According to LAK on r2SCAN geometries, an O atom (bonded to 1 Ga and 3 Zn at 1.83 to 2.18 Å) in amorphous Ga-Zn oxide (Ga:Zn = 1:5) (defect-free, quenched sample 1) (remark: such values missed their lab check; a learned potential made the glass) has a quadrupole coupling C_Q of ¹⁷O of -2.80 MHz. At the B2GP-PLYP-D3(BJ)//ωB97X-D3(BJ) level, the gas-phase dissociation TiCl3(OSiMe3) → TiCl3 + OSiMe3 (remark: not checked against measurements) shows a bond dissociation energy at 0 K of 5.12 eV. According to r2SCAN-D4//ωB97X-D3(BJ), the gas-phase dissociation GeCl2(NMe2)2 → GeCl2(NMe2) + NMe2 (remark: not checked against measurements) has a bond dissociation energy at 0 K of 2.61 eV. According to LAK on r2SCAN geometries, a Zn atom (bonded to 4 O; 2.84 Å from the defect) at interstitial H (charge +1; as a hydroxyl; nearest metals Zn at 2.4 Å, Ga at 2.6 Å, Ga at 2.6 Å, Zn at 2.8 Å and Zn at 2.8 Å) in Ga-Zn-O in the amorphous phase (Ga:Zn at. ratio 5:1) (remark: such values missed their lab check; a learned potential made the glass) has a quadrupole coupling C_Q of ⁶⁷Zn of 18.1 MHz. According to r2SCAN+rVV10, the 180° domain wall on (100) in polar orthorhombic (Pca21) HfO2 (with the tetragonal pattern reversed and the polar layers shifted by half a cell) (remark: not checked against measurements) has a wall energy of 882 mJ/m², a barrier for the whole wall to move one step (with oxygen staying in its cation tetrahedron) of 345.2 mJ/m², a field that removes the barrier for the whole wall to move at 0 K (with oxygen staying in its cation tetrahedron) of 25 MV/cm, a change in polarization across the wall (with oxygen staying in its cation tetrahedron) of 108.0 μC/cm² and an expansion across the wall of -12 pm. According to optB88-vdW//rev-vdW-DF2, the reaction (Cp)* → cyclo[CCHCHCHCH]* + H* on Rh(111) precovered with 4.0 CO per nm² (periodic surface cell of 1.01 square nanometres) (remark: not checked against measurements) has a reaction energy (each species adsorbed separately) of 0.90 eV. According to r²SCAN, the complex formed by interstitial H and interstitial F in indium gallium zinc oxide in P2/m (Ga and Zn ordered in rows, charge 0, C1 symmetry, local vibrational mode: the 3rd highest of 6, a bend or wag of H across its bond to O) has a harmonic wavenumber of 820 cm-1, a harmonic wavenumber (84-site cell, one k-point) of 830 cm-1 and a harmonic wavenumber (¹⁸O in place of ¹⁶O at an O 2.31 Å from the defect's F) of 820 cm-1. According to r2SCAN-D4//ωB97X-D3(BJ), the gas-phase dissociative ionization e⁻ + ZrCl(OH)2 → ZrCl(OH)⁺ + OH + 2 e⁻ (remark: not checked against measurements) has a thermochemical threshold energy at 0 K of 12.25 eV. At the scalar-relativistic CCSD(T) level, the isolated neutral Sc–Mo diatomic system (lowest electronic state found, head-on collision, vs. center-of-mass energy) (remark: not checked against measurements) shows a distance of closest approach (at 10 eV) of 1.463 Å, a distance of closest approach (at 30 eV) of 1.271 Å, a distance of closest approach (at 100 eV) of 1.025 Å, a distance of closest approach (at 300 eV) of 0.804 Å and a distance of closest approach (at 1000 eV) of 0.576 Å. At the LAK on r2SCAN geometries level, an O atom (bonded to 1 In, 1 Ga and 2 Zn at 1.84 to 2.31 Å) in amorphous In-Ga-Zn oxide (In:Ga:Zn = 4:1:1) (defect-free, quenched sample 1) (remark: such values missed their lab check; a learned potential made the glass) shows a quadrupole coupling C_Q of ¹⁷O of 3.42 MHz. At the r2SCAN+rVV10 level, lone tin adatom on suspended monolayer graphene with a single C vacancy whose 3 bordering atoms are all nitrogen substitutionals (as adsorbed, periodic sheet model with 71 atoms) shows a work function (on the atom's side) of 3.45 eV. At the r2SCAN-D4//ωB97X-D3(BJ) level, gaseous 1-C4F8 (name: octafluoro-1-butene) (remark: this method's mean absolute error is over its lab check's limit) shows a vertical ionization energy of 10.49 eV and an adiabatic electron affinity of 0.55 eV. According to rev-vdW-DF2 with HSE06 band edges, Zn substituting for Sb in alpha-diantimony tritelluride (Δμi = 0 for all elements, relative to the elemental phases) (remark: an unsure finite-size correction; not checked against measurements) has a formation energy with Fermi level in mid gap of -0.34 eV and a most stable charge with Fermi level in mid gap of -1 e. At the r2SCAN+rVV10 level, monoclinic (P21/c) HfO2 with Gd on 6.25% of the cation sites and compensating vacancies on 1.56% of the O sites (stress-free, one quasi-random Hf30Gd2O63 cell) shows a monoclinic angle of 99.2 degrees and a volume per cation site of 34.85 Å³. According to harmonic transition-state theory on rev-vdW-DF2, the reaction NiCl* → Ni* + Cl* on Si-terminated NiSi2(111) (remark: this method missed its lab check on barriers) has a log10 of the forward rate constant in s⁻¹ (200 °C) of 1.2, a log10 of the forward rate constant in s⁻¹ (300 °C) of 3.2, a log10 of the forward rate constant in s⁻¹ (400 °C) of 4.6 and a log10 of the backward rate constant in s⁻¹ (300 °C, per site at unit coverages) of 1.4. According to rev-vdW-DF2, the CCHCO* fragmentation step giving CHC* + CO* on an Ru(0001) slab (remark: not checked against measurements) has a reaction energy (each species adsorbed separately) of -0.53 eV. At the rev-vdW-DF2 on r2SCAN+rVV10 geometries level, the reaction Si-O + H2 → Si-H + H-O of one molecule with one Si-O bond in amorphous carbon-doped silicon oxide (SiCOH) with a methyl/Si molar ratio of two thirds (represented by Si27C18O45H54) (scission of a representative 1.61 Å bond, with 4 O around the attacked silicon and 2 Si subtending 145° at the leaving oxygen) (remark: not checked against measurements; the glass is a bond-switching model) shows an energy of the molecule beside the bond before it reacts (relative to the free gas and the empty glass) of -0.11 eV. At the ωB97M-V//ωB97X-D3(BJ) level, the gas-phase ion-pair formation e⁻ + ZnMe(SiCl3) → ZnMe⁺ + SiCl3⁻ + e⁻ (remark: not checked against measurements) shows a thermochemical threshold energy at 0 K of 7.38 eV. At the GGA-PBEsol level, the α-PbO2 phase of TiO2 with 2 scandium in place of titanium and 1 oxygen vacancy per 8 formula units (stress-free, lowest-energy arrangement identified) (remark: the same calculation in r2SCAN+rVV10 missed its lab check; the α-PbO2-type cell is partly reconstructed; these methods wrongly put other TiO2 phases below rutile; the α-PbO2-type cell's phonons weren't tested) shows an energy relative to the rutile phase of -14.4 meV per formula unit. At the B2GP-PLYP-D3(BJ)//ωB97X-D3(BJ) level, the gas-phase dissociative electron attachment e⁻ + Ni(C2Me2)(CO)3 → Ni(CO)3⁻ + MeC≡CMe (C2Me2: 2-butyne) (remark: not checked against measurements; spin-contaminated) shows a thermochemical threshold energy at 0 K of 0.16 eV. At the DD-PBE0 level, interstitial H in amorphous In-Ga-Zn-O with an In:Ga:Zn atomic ratio of 2:1:2 (161-atom supercell, sample 7, EF at the CBM, referenced to ½H2) (remark: a learned potential made the glass; the activation energy is too high, to judge by measurements) shows a lowest formation energy plus long-range migration barrier (charge +1) of 0.41 eV. According to RPBE//rev-vdW-DF2, Al(N(CH3)2)(CH3)2 adsorbed on Mo(111) (remark: the same calculation in rev-vdW-DF2 missed its lab check on binding energies) has a harmonic free energy of adsorption at 10 Pa (200 °C) of -0.51 eV, a harmonic free energy of adsorption at 10 Pa (300 °C) of -0.20 eV and a harmonic free energy of adsorption at 10 Pa (400 °C) of 0.11 eV. According to HSE06 + transition-state theory with r2SCAN prefactors, (H2)_i in amorphous In–Ga–Zn–O (In:Ga:Zn = 1:2:1) (sites beside voids, averaged) (remark: a learned potential made the glass; not checked against measurements) has a log10 of the lowest-barrier hop's rate per second (charge 0, from H2 to one H on metal and a hydroxyl, at 100 °C) of 5.1, a log10 of the lowest-barrier hop's rate per second (charge 0, from H2 to one H on metal and a hydroxyl, at 250 °C) of 7.0 and a log10 of the lowest-barrier hop's rate per second (charge 0, from H2 to one H on metal and a hydroxyl, at 400 °C) of 8.0. At the rev-vdW-DF2 level, a WS2-MoS2-WS2 sandwich structure with AbA-CaC-AbA stacking order (stacking order: bottom → top, anions: uppercase, in-plane lattices: strained to match) (remark: not checked against measurements) shows a lattice constant of 3.168 Å, an interlayer binding energy (per interface) of 22.51 meV/Å², an electrostatic potential step (vacuum above minus below) of 0.0 mV and an out-of-plane 2D polarization (positive upward) of 0.000 pC/m. According to GGA-PBEsol, Ca/Zr co-substituted wurtzite AlN with cation-site fractions of 8.33% Ca and 8.33% Zr ((0001) epitaxial film, +2% biaxial strain, alloy modeled by one Al40Ca4Zr4N48 SQS) (remark: the same calculation in r2SCAN+rVV10 missed its lab check) has an electromechanical coupling kt² of 18.7 %. According to r²SCAN, the Frank partial of vacancy type in BAs in F-43m (Burgers vector 1/3⟨111⟩, line along ⟨110⟩, fault plane (111), core structure: 5/7 ring, with every atom fourfold, dipole array with cores 14 Å apart) (remark: not checked against measurements; the cell has little or no gap, so it may not be converged) has a shortest B-As bond (at the As core) of 1.96 Å, a longest B-As bond (at the As core) of 2.40 Å, a shortest As-As bond (at the As core) of 2.37 Å and a longest As-As bond (at the As core) of 2.56 Å. At the GGA-PBEsol level, intergranular diffusion of carbon along the Σ3(112)[1-10] symmetrical tilt boundary of bcc tungsten (remark: the same calculation in r2SCAN missed its lab check) shows an activation energy including any defect formation (along [1-10]) of 2.48 eV, an activation energy including any defect formation (along [11-1]) of 2.71 eV, an activation energy in the easiest direction minus the bulk's of 0.92 eV and an activation energy in the easiest direction minus the bulk's, plus the segregation energy of -0.75 eV. At the HSE06 on r2SCAN geometries level, a Zn atom (bonded to 4 O at 1.94 to 1.99 Å) in amorphous In-Ga-Zn oxide (In:Ga:Zn = 3:1:2) (defect-free, quenched sample 3) (remark: such values missed their lab check; a learned potential made the glass) shows a quadrupole coupling C_Q of ⁶⁷Zn of -8.5 MHz. According to r²SCAN, an added oxygen atom in amorphous TiSi (single structural model, most stable position, neighboring titanium atoms at 1.92, 1.97, 2.04 and 2.05 Å, no zero-point correction) (remark: not checked against measurements; a most stable site has a host atom moved to another place, and a lower one may have been missed; a learned potential made the glass) has a solution energy at the most stable site (per atom, from triplet O2 gas) of -4.09 eV. According to PBE0-D3(BJ)/SMD//B3LYP-D4 with no outer waters, the aqueous-phase ligand substitution [Hg(H2O)6]²⁺ + CH2N5⁻ → [Hg(CH3N5)(OH)(H2O)2]⁺ + 3 H2O (ligand, in any protonation state: 5-aminotetrazolate) (remark: the same calculation in ωB97M-V/SMD missed its lab check; the method's mean absolute error on like measurements is 8.8 log units) has a log10 of the binding constant at 25 °C of 19.2. At the HSE level, C on Si's site next to N on Si's site in diamond cubic Si in Fd-3m (charge 0, spin 1/2, about C3v symmetry, nucleus: N with 3 Si at 1.83 Å, part of the defect, 3.56 Å from the atom with the most spin) (remark: sensitive to the k-mesh) shows a quadrupole coupling eQVzz/h of ¹⁴N of -3.35 MHz, a field-gradient asymmetry η of 0.00, a net spin on the atom (in its Voronoi cell) of 0.008 electrons, a net s spin on the atom (in its PAW sphere) of 0.001 electrons and a net p spin on the atom (in its PAW sphere) of 0.001 electrons. According to a collision-limit estimate on PBE0-D3(BJ), the gas-phase reaction SiPhF3 → SiF3 + Ph (remark: not checked against measurements) has a log10 of an upper bound on the high-pressure rate constant in s⁻¹ (200 °C) of -29.8, a log10 of an upper bound on the high-pressure rate constant in s⁻¹ (300 °C) of -21.3 and a log10 of an upper bound on the high-pressure rate constant in s⁻¹ (400 °C) of -15.3.